{"compound": "chalcopyrite cadmium tin arsenide", "system": "start: HSE06", "method": "G0W0@HSE06 with spin-orbit coupling", "energy margin of the topological classification (G0W0) [eV]": 0.22, "signed inversion gap at the G0W0 level (negative when bands are inverted) [eV]": 0.22}
{"compound": "BaSn₂As₂", "space_group": "R-3m, #166", "system": "start: HSE06", "method": "G0W0@HSE06 with spin-orbit coupling", "energy margin of the topological classification (G0W0) [eV]": 0.08, "signed inversion gap at the G0W0 level (negative when bands are inverted) [eV]": 0.08}
{"compound": "CaSbAs₂", "space_group": "P-1, #2", "system": "start: HSE06", "method": "G0W0@HSE06 with spin-orbit coupling", "energy margin of the topological classification (G0W0) [eV]": 0.03, "signed inversion gap at the G0W0 level (negative when bands are inverted) [eV]": 0.03, "lasting inversion energy from one-shot GW [eV]": 0.03}
{"compound": "NaHgIn3Sb4", "space_group": "P-43m", "system": "start: HSE06", "method": "G0W0@HSE06 with spin-orbit coupling", "energy margin of the topological classification (G0W0) [eV]": 0.45, "signed inversion gap at the G0W0 level (negative when bands are inverted) [eV]": -0.45, "lasting inversion energy from one-shot GW [eV]": -0.45}